PBEsol + dilute-defect thermodynamics gives Au on Al's site in AuAl2 (Fm-3m) (remark: not checked against measurements) an effective E_f of the defect in stoichiometric material at low T of 1.34 eV.